Calculated properties

formula, symmetry, system, functional, remark, result
TaTi4C2N3, "R3m, no. 160", -, r2SCAN, -, calculated energy band gap 0.00 eV
Mg2Zn3O5, Imm2, -, rigid-ion Morse (force field), -, "isotropic shear modulus μ (Hill approximation) 34.63 GPa; Hill-averaged Young's modulus 95.90 GPa; Poisson's ratio (Voigt–Reuss–Hill average) 0.385; speed of sound (longitudinal, polycrystalline) 6.370 km/s; polycrystalline shear wave velocity 2.757 km/s; Debye temperature from elastic wave velocities 406.9 K"
Sn3C2Ge, "P3m1, no. 156", -, rev-vdW-DF2, -, D(E) averaged from about 0.4 eV below to about 0.4 eV above EF 0.205 states/eV per atom
Zn2SeTe, R3m, -, SCAN, -, heat of formation -0.60 eV/atom
SbNbS4, "P3m1, no. 156", cell parameters taken from SbVS4, LDA, -, D(E) averaged from about 0.2 eV below to about 0.2 eV above EF 0.586 states/eV per atom
Hf3ZrO8, P2/m, -, revPBE, -, calculated energy band gap 3.74 eV
Al3NAs2, "I-4m2, no. 119", -, r2SCAN, -, incompressibility 101 GPa
Nb3MoS8, Pmm2, "+2% uniaxial strain along [001], other dimensions held", vdW-DF-C09, doubtful, D(E) averaged from about 0.4 eV below to about 0.4 eV above EF 0.578 states/eV per atom
GaAlBi2 intermetallic, "P-4m2, no. 115", under +4.5% shear between [100] and [001], PBE, -, ⟨dNN⟩ 2.770 angstrom; shortest Al–X distance (X in the first shell) 2.769 angstrom; first-shell Al bond distance (max.) 2.813 angstrom
calcium scandium tantalum oxide Ca2ScTaO6, "P4/mmm, no. 123", -, PBE, without LO-TO splitting, highest-frequency Γ mode without LO–TO splitting 799 cm^-1
iridium mercury oxide Ir2Hg2O7, "Fd-3m, no. 227", -, r²SCAN+rVV10, "doubtful: the average over energy may be far from the value at the Fermi level itself, and can even change the other way", D(E) averaged from about 0.4 eV below to about 0.4 eV above EF 0.567 states/eV per atom
SbTe, Fm-3m, started as R-3m, LDA, -, volume 30.2 A^3/atom